Simulation summary

According to DFT-r2SCAN, the (100) surface of CuBiOTe (space group P4/nmm) (4.0 Å film) has an electron affinity of 3.7 eV.
At the PBE+D3 level, a two-dimensional structure of Sb2SeTe2 (space group R3m) (2-layer) (remark: doubtful) shows an electron affinity of 4.9 eV.
At the DFT-PBE level, a two-dimensional structure of Pd2TeSe2S (remark: doubtful) shows an electron affinity of 4.0 eV.
According to r2SCAN+D3(BJ), a (100)-oriented ordered Ga0.8Al0.2P surface (space group Imm2) (slab thickness = 3.9 Å) has an electron affinity of 3.7 eV.
At the PBE0@PBE level, a (010)-oriented ordered Sn0.5Si0.5O2 surface (space group P21212) (slab thickness = 4.9 Å) shows an electron affinity of 4.2 eV.
According to HSE03, a (110)-oriented Li3As surface (space group Fm-3m) (slab thickness = 19.5 Å) has an electron affinity of 2.6 eV.
At the DFT-PBE level, a (11-20)-oriented ordered Cd0.2Zn0.8S surface (space group R3m) (slab thickness = 3.8 Å) shows an electron affinity of 2.9 eV.
According to DFT-PBE, a (100)-oriented Na3BiO4 surface (space group I-42m) (slab thickness = 7.9 Å) has an electron affinity of 5.2 eV.
At the DFT-PBEsol level, the (0001) surface of β-Si3N4 (space group P63/m) (7.3 Å film) shows an electron affinity of 3.9 eV. As measured, Si3N4 (amorphous) has an electron affinity of 2.1 eV.
According to DFT-PBEsol, a (001)-oriented α-Ge surface (17.1-Å-thick slab passivated with hydrogen) has an electron affinity of 3.8 eV.
At the DFT-PBEsol level, a (010)-oriented In2GaAlP4 surface (space group Cm) (slab thickness = 10.0 Å) shows an electron affinity of 4.4 eV.
At the r2SCAN+rVV10 level, a (11-20)-oriented InAlPAs surface (space group R3m) (slab thickness = 4.1 Å) shows an electron affinity of 3.6 eV.
According to HSE06@PBE, a two-dimensional structure of Ge2NI (space group Pmn21) (2-layer) has an electron affinity of 4.1 eV.
At the DFT-PBE level, the (11-20) surface of CuCrAsBr (space group R3m) (7.4 Å film) shows an electron affinity of 4.4 eV.
At the HSE06@PBE level, a (010)-oriented SnGe4Se2Te3 surface (space group Cm) (slab thickness = 8.2 Å) shows an electron affinity of 3.8 eV.
According to DFT-HSE06, a sheet of r-BN (space group R3m) (2 layers) (remark: doubtful) has an electron affinity of 0.8 eV. Measurements on BN (cubic, F-43m) find an electron affinity of -0.3 eV.